Simulation summary

Task: estimate the RPBE on r²SCAN geometries result for Cr on Rh's site at the top of the slip by 1/6[11-2] on (111) in Rh (space group Fm-3m) (remark: not checked against measurements).
Answer: ΔE_seg (site adjacent to the fault plane, nearest position, negative = segregation favored) 0.050 eV and ΔE_seg (most favorable site near the fault, negative = segregation favored) -0.077 eV

Task: estimate the RPBE on rescaled rev-vdW-DF2 geometries result for Si-terminated tetragonal MoSi2(112) with one Mo atom 3.1 Å below the surface replaced by B (B relaxes off the site) (remark: the same calculation in rev-vdW-DF2 missed its lab check on pure metals; a host atom moved far off its site; metastable, as the impurity lies lower away from the site; reference state: metastable, as the impurity lies lower away from the site).
Answer: energy of segregation from the corresponding site 5.0 Å deep to this site (negative if favorable) -1.39 eV

Task: estimate the PBEsol on r²SCAN geometries result for Hg on Zn's site at the intrinsic stacking fault on (111) in ZnTe (space group F-43m) (charge 0) (remark: not checked against measurements).
Answer: ΔE_seg (site adjacent to the fault plane, nearest position, negative = segregation favored) -0.012 eV

Q: What does PBEsol on rescaled r²SCAN geometries (VASP) give for C on Ga's site at the extrinsic stacking fault on (111) in gallium arsenide (GaAs) (space group No. 216) (charge +1) (remark: not checked against measurements; uncertain by about 0.005 eV from the potential step across the fault)?
A: The dopant segregation energy at the site closest to the fault plane, taken from the side of the polar fault with the lower dopant energy, negative values meaning segregation is favored is -0.016 eV and the dopant segregation energy at the most favorable site near the fault, taken from the side of the polar fault with the lower dopant energy, negative values meaning segregation is favored is -0.034 eV.

Task: estimate the r²SCAN result for Al on Cu's site at the intrinsic stacking fault on (111) in copper (Cu) (space group No. 225) (remark: not checked against measurements).
Answer: ΔE_seg (site adjacent to the fault plane, nearest position, negative = segregation favored) -0.064 eV

Task: estimate the r²SCAN (VASP) result for interstitial Cu at the triple Shockley stacking fault (5,3) on (0001) in silicon carbide (SiC) (space group No. 186) (4H polytype, Zhdanov numbers counted towards the Si face, charge +1) (remark: not checked against measurements; uncertain by about 0.01 eV from the potential step across the fault).
Answer: ΔE_seg (most stable site in or adjacent to the polar fault vs. the side where the guest is lower in energy, < 0 if bound) 0.047 eV

Task: estimate the r²SCAN result for Cr on Al's site at the antiphase boundary on (112) in ruthenium aluminide (RuAl) (space group No. 221) (with a shift of 1/2[11-1], after sliding sideways from the ideal structure) (remark: not checked against measurements; this method probably overstates the magnetism).
Answer: ΔE_seg (site adjacent to the fault plane, nearest position, negative = segregation favored) -0.449 eV

Task: estimate the PBEsol on r²SCAN geometries result for W on Ir's site at the top of the slip by 1/6[11-2] on (111) in iridium (Ir) (space group No. 225) (remark: not checked against measurements).
Answer: ΔE_seg (site adjacent to the fault plane, nearest position, negative = segregation favored) 0.052 eV and ΔE_seg (most favorable site near the fault, negative = segregation favored) -0.166 eV

Task: estimate the r²SCAN result for Zr on Ga's site at the prismatic stacking fault on (11-20) in gallium nitride (GaN) (space group No. 186) (with a shift of 1/2[1-101], charge +1) (remark: not checked against measurements).
Answer: ΔE_seg (site adjacent to the fault plane, nearest position, negative = segregation favored) -0.118 eV

Task: estimate the PBEsol on rescaled r²SCAN geometries (VASP) result for interstitial Na at the extrinsic stacking fault on (111) in Si (space group Fd-3m) (charge +1) (remark: not checked against measurements).
Answer: segregation energy E_seg for the most favourable site at or adjacent to the fault (negative for binding) -0.696 eV

Task: estimate the PBEsol on r²SCAN geometries result for Cu on Cd's site at the I2 stacking fault on (0001) in cadmium sulfide (CdS) (space group No. 186) (charge -1) (remark: not checked against measurements).
Answer: dopant segregation energy at the site closest to the fault plane, taken from the side of the polar fault with the lower dopant energy, negative values meaning segregation is favored 0.017 eV and dopant segregation energy at the most favorable site near the fault, taken from the side of the polar fault with the lower dopant energy, negative values meaning segregation is favored 0.002 eV

Q: What does HSE06 on r²SCAN geometries give for Se on O's site at the prismatic stacking fault on (11-20) in zinc oxide (ZnO) (space group No. 186) (with a shift of 1/2[1-101], charge 0) (remark: not checked against measurements)?
A: The ΔE_seg (site adjacent to the fault plane, nearest position, negative = segregation favored) is -0.300 eV.